r²SCAN gives KMn2Fe8GaAs4 (space group P2/m) a density ρ of 6.40 g/cm3, an atomization energy per atom of 3.83 eV per atom and a Fermi-level density of states of 0.457 per eV per atom. r²SCAN gives tetragonal Pd2Ni14B (space group No. 139) a density ρ of 9.32 g/cm3, an energy relative to competing phases of 108 meV per atom, an atomization energy per atom of 4.64 eV per atom and a Fermi-level density of states of 1.41 per eV per atom. r²SCAN+rVV10 gives triclinic MoSn5Cd6Cu12Te17Se6Br (space group No. 1) a density ρ of 6.00 g/cm3, an energy relative to competing phases of 88 meV per atom and an atomization energy per atom of 3.19 eV per atom. Measurements on BiRh (P63/mmc) find a density of 12.65 g/cm³ (pycnometric). r²SCAN predicts that NiAs-type BiRh has a density ρ of 12.32 g/cm3, an energy relative to competing phases of -27 meV per atom, an atomization energy per atom of 4.05 eV per atom and a Fermi-level density of states of 0.59 per eV per atom.